First-principles data

Q: What does r2SCAN meta-GGA give for a neutral Ni-on-Sb antisite in tetragonal Ni9SiSb2 in P4/mmm (48-site supercell)?
A: The DOS within ~0.4 eV of E_F is 0.748 states/eV per atom, the electron spin polarization in an energy window around E_F is -9.45 %, the total spin magnetic moment of the cell is 1.255 μ_B and the largest atomic spin magnetic moment is 0.827 μ_B.

Task: estimate the HSE06 hybrid DFT result for Fe at the Ru position in tetragonal V5RuGe2 in P-4m2 (1/4 substitution).
Answer: DOS within ~0.4 eV of E_F 0.404 states/eV per atom

Q: What does rev-vdW-DF2 give for monoclinic HgTcF6 in C2/m?
A: The DOS within ~0.4 eV of E_F is 0.857 states/eV per atom.

Task: estimate the r2SCAN meta-GGA result for Zn at the Si position in tetragonal La2Ni2GeSi in P4mm (1/4 substitution).
Answer: DOS within ~0.4 eV of E_F 0.707 states/eV per atom